Computed values

According to r2SCAN+rVV10, DySmNCl₃ [C2/m, monoclinic] has an average partial charge on samarium by Bader partitioning of 2.04 e, an average partial charge on dysprosium by Bader partitioning of 1.98 e, an average partial charge on nitrogen by Bader partitioning of -1.77 e and an average partial charge on chlorine by Bader partitioning of -0.75 e.
At the r2SCAN+rVV10 level, SnCl4·5H2O [C2/c] shows an average partial charge on tin by Bader partitioning of 2.32 e, an average partial charge on oxygen by Bader partitioning of -1.26 e, an average partial charge on hydrogen by Bader partitioning of 0.64 e and an average partial charge on chlorine by Bader partitioning of -0.62 e.